With HSE06 hybrid DFT, we obtain for Fe2TlRbCl8 (space group C2/m) a theoretical band gap of 3.33 eV.
With r²SCAN+U, we obtain for CuMg6CoO8 (space group P4/mmm) a stiffness matrix element C11 of 298 GPa, a stiffness matrix element C12 of 110 GPa, a stiffness matrix element C13 of 111 GPa, a stiffness matrix element C33 of 312 GPa, a stiffness matrix element C44 of 134 GPa and a stiffness matrix element C66 of 131 GPa.
With r2SCAN meta-GGA, we obtain for Ca3Na6P4S16 (space group R3m) an E above hull of 0.0 meV per atom, a cohesion energy of 3.73 eV/atom and a ρ of 2.33 g/cc.
With r2SCAN meta-GGA, we obtain for Nd3BeCrS7 (space group P63) a CBM effective mass of 3.60 m_0.